Task: estimate the v2-sregTM result for tetragonal Zr8V (I4/mmm, #139).
Answer: density of states within about 0.2 eV of the Fermi level 1.617 states/eV per atom

Q: What does DFT (PBEsol) give for fluorite-type PtSn2 (+4.5% shear, axes [110] and [001])?
A: The density of states within about 0.2 eV of the Fermi level is 0.356 states/eV per atom, the mean Fermi velocity is 8.465 10⁵ m/s, the energy relative to the unstrained cell is 4.299 meV/atom and the shear stress is 1.309 GPa.

Q: What does r2SCAN meta-GGA give for tetragonal PrAgAl3 (I4mm, #107) (-0.75% equibiaxial strain in (100))?
A: The density of states within about 0.2 eV of the Fermi level is 0.822 states/eV per atom, the spin polarisation near the Fermi level is 60.05 %, the largest spin moment on one atom is 2.067 μB, the energy relative to the unstrained cell is -5.697 meV/atom and the mean in-plane stress, positive in tension is -1.448 GPa.

Task: estimate the DFT (PBEsol) result for monoclinic Co2Ag3Al2 (C2/m, #12) (under biaxial strain of -2.4% in the (001) plane, other dimensions fixed).
Answer: density of states within about 0.2 eV of the Fermi level 0.607 states/eV per atom, energy relative to the unstrained cell 17.46 meV/atom and mean in-plane stress, positive in tension -8.841 GPa

Task: estimate the HSE06 hybrid DFT result for trigonal Sc4Sb2GeP (P-3m1, #164).
Answer: density of states within about 0.2 eV of the Fermi level 0.283 states/eV per atom

Q: What does OFR2 give for tetragonal La2Pd2In (P4/mbm, #127) (remark: doubtful)?
A: The density of states within about 0.2 eV of the Fermi level is 0.577 states/eV per atom.

Task: estimate the r2SCAN meta-GGA result for monoclinic Nb2NiBi (P21/m, #11) (+1% equibiaxial strain in (010)).
Answer: density of states within about 0.2 eV of the Fermi level 0.810 states/eV per atom, energy relative to the unstrained cell 1.337 meV/atom and mean in-plane stress, positive in tension 1.010 GPa

Q: What does r2SCAN meta-GGA give for Nb7Ge (I4/mmm) (+3% uniaxial strain along [110])?
A: The density of states within about 0.2 eV of the Fermi level is 1.105 states/eV per atom, the energy relative to the unstrained cell is 5.274 meV/atom and the uniaxial stress, positive in tension is 3.404 GPa.

Task: estimate the r2SCAN meta-GGA result for cubic VCd3 (Pm-3m, #221) (same cell size and shape as NbCd3).
Answer: density of states within about 0.2 eV of the Fermi level 0.635 states/eV per atom, mean Fermi velocity 4.949 10⁵ m/s, spin polarisation near the Fermi level 22.81 %, shear modulus (Hill average) 26.25 GPa, Young's modulus (Hill average) 70.58 GPa and elastic constant C11 92.58 GPa

Task: estimate the DFT (PBEsol) result for tetragonal Ni4Ag5 (I4/mmm, #139).
Answer: density of states within about 0.2 eV of the Fermi level 0.955 states/eV per atom, spin polarisation near the Fermi level -51.66 %, shear modulus (Hill average) 50.43 GPa, Young's modulus (Hill average) 135.9 GPa, elastic constant C11 220.1 GPa and elastic constant C12 87.66 GPa

Q: What does vdW-DF-cx give for tetragonal KBa2PtO6 (P4/mmm, #123) (remark: doubtful)?
A: The density of states within about 0.2 eV of the Fermi level is 1.030 states/eV per atom.

Q: What does r2SCAN meta-GGA give for tetragonal Sc2AuAl (P4/mmm, #123)?
A: The density of states within about 0.2 eV of the Fermi level is 0.560 states/eV per atom, the mean Fermi velocity is 4.200 10⁵ m/s, the Young's modulus (Hill average) is 81.87 GPa, the elastic constant C11 is 122.9 GPa, the elastic constant C12 is 70.75 GPa and the elastic constant C13 is 89.68 GPa.

Q: What does HSEsol give for AuNiP (P4/nmm)?
A: The density of states within about 0.2 eV of the Fermi level is 0.496 states/eV per atom.

Q: What does BLYP give for tetragonal ZrIr6Al (P4/mmm, #123) (ε_[001] = +1%, uniaxial)?
A: The density of states within about 0.2 eV of the Fermi level is 0.877 states/eV per atom.

Task: estimate the BLYP result for tetragonal Hf2AuNiCu2In2 (P-4m2, #115).
Answer: density of states within about 0.2 eV of the Fermi level 0.232 states/eV per atom

Q: What does optB88-vdW give for tetragonal IrNi2Cu2Al5 (P4mm, #99)?
A: The density of states within about 0.2 eV of the Fermi level is 0.274 states/eV per atom.